Computed values

alpha-TiNBr in No. 59; vdW-DF3-opt2; energy of formation: -1.51 eV/atom
LuGeCl7 in No. 148; HSEsol; volume: 34.3 Å³/atom
Li6Zn5O8 in No. 1; r²SCAN; density: 4.28 g/cm³; cohesive energy: 3.85 eV/atom
Rb4Cu4Br7Cl4 in No. 123; r2SCAN+rVV10; net moment: 0.00 μB/atom
hexagonal NiSe; r²SCAN; energy of formation: -0.35 eV/atom; vs experiment: NiSe (phase not stated): formation enthalpy -14.1 kcal/mol (298 K)
Mn2BrCl3 in No. 4; r2SCAN+U+rVV10; net moment: 0.00 μB/atom
TlBe2I5 in No. 157; GGA-PBE; net moment: 0.00 μB/atom
normal spinel Mg2TiO4 in No. 227; PBE0; calculated least direct gap: 7.19 eV; density: 3.64 g/cm³; vs experiment: density 3.52 g/cm³ (single crystal, synthetic octahedral crystals, specific gravity)
LiMn6Zn2Ge4 in No. 38; r²SCAN; net moment: 0.00 μB/atom
LuAl3Se6 in No. 177; HSE; calculated band gap: 3.67 eV
CoRuAl2 in No. 225; r²SCAN; density: 7.21 g/cm³; energy above competing phases: -16 meV/atom; cohesive energy: 5.19 eV/atom; states at Fermi level: 0.32 per eV per atom
AgIO3 in No. 14; r²SCAN; density: 5.92 g/cm³; cohesive energy: 2.84 eV/atom; vs experiment: AgIO3 (orthorhombic, Pca21): density 5.89 g/cm³
Ca2FeNbO6 in No. 14; r2SCAN+U; density: 4.59 g/cm³; energy above competing phases: 22 meV/atom
KBaBi in No. 194; r2SCAN+rVV10; net moment: 0.00 μB/atom
LaPdAuSn2 in No. 129; r²SCAN; bulk modulus: 90 GPa
Ti3Co2In3 in P-62m; r²SCAN; largest atomic moment: 1.27 μB; magnetisation: 0.00 T; size of the spin polarisation at Fermi level: 0.0 %